Simulation summary

## amorphous HfO2 with 6.7 OH per nm², B atom (bonded to 3 C, and to O of the surface) of intact adsorbed BMe3, coverage 0.84 per nm²
r2SCAN ΔSCF on r2SCAN+rVV10 geometries results
remark: its lab check passed, but had no case like this; one small patch, and a learned potential made the glass
B 1s core ionization energy (relative to the vacuum level of the surface with no adsorbate, calibrated using one experimental peak): 192.92 eV